We ran r2SCAN+SOC on the (001) surface plane of cubic SrPdP [P2₁3, no. 198] (9.5 Å film) (remark: doubtful: it includes the strain energy of another functional's geometry) and found that its surface energy is 1.00 J/m2. When the (100) surface plane of orthorhombic KCd₂F₅ [Immm, no. 71] (7.0 Å film) is calculated with DFT (r2SCAN), the surface energy is 0.51 J/m2. When the (010) surface of BaBi2O6 [Fddd] (8.1 Å film) is calculated with DFT-PBEsol, the surface energy is 0.70 J/m2. We ran MACE-MPA-0 (machine-learned potential) on the (100) surface plane of orthorhombic Mn₅Ge [Cmmm, no. 65] (5.6 Å film) and found that its surface energy is 2.25 J/m2. We ran HISS on the (100) surface plane of orthorhombic TaPd₃ [Pmmn, no. 59] (9.1 Å film) (remark: doubtful: it includes the strain energy of another functional's geometry) and found that its surface energy is 1.95 J/m2. We ran HSE12s on the (110) surface of LaScZn2 [P4/mmm] (4.9 Å film) (remark: doubtful: it includes the strain energy of another functional's geometry) and found that its surface energy is 1.06 J/m2. When the (100) surface of CaRuGa2 [Pnma] (11.0 Å film) is calculated with PET-OMAD-S (machine-learned potential), the surface energy is 1.33 J/m2. When the (11-20) surface of MgTi2C [P63/mmc] (7.7 Å film) is calculated with vdW-DF3-opt2 (remark: doubtful: it includes the strain energy of another functional's geometry), the surface energy is 2.21 J/m2. When the (0001) surface plane of rhombohedral In₆Sn₇ [R-3m, no. 166] (10.1 Å film) is calculated with WC (remark: doubtful: it includes the strain energy of another functional's geometry), the surface energy is 0.50 J/m2. We ran r2SCAN+D3(BJ) on the (010) surface plane of orthorhombic AgIn₅ [Cmmm, no. 65] (19.6 Å film) and found that its surface energy is 0.50 J/m2. We ran hybrid DFT (HSE06) on the (001) surface of Tl2HgBr4 [C2/m] (14.8 Å film) and found that its surface energy is 0.03 J/m2. When the (11-20) surface plane of rhombohedral potassium hexafluorophosphate [R-3, no. 148] (3.7 Å film) is calculated with vdW-DF-cx (remark: doubtful: it includes the strain energy of another functional's geometry), the surface energy is 0.29 J/m2.